Calculated properties

CaMgF4 [P4/mmm]; r²SCAN; theoretical band gap Eg 7.09 eV